Calculated properties

formula, case, method, remark, ⁷¹Ga quadrupole coupling C_Q (eQV_zz/h) [MHz], η (EFG)
InGaZnO4 in a low-density amorphous state at 4.75 g/cm³, "Ga atom (bonded to 4 O; 3.79 Å from the defect) at interstitial H (charge -1; as a hydroxyl; nearest metals Zn at 2.4 Å, Zn at 2.4 Å, Zn at 2.5 Å, Zn at 2.5 Å and Ga at 2.6 Å)", r2SCAN, "such values missed their lab check; a learned potential made the glass; it may ionize in a larger cell; metals trap two of the electrons, and in HSE06 such forms are almost never as stable as charge +1; the sign means little, as η is near 1", -13.7, 0.93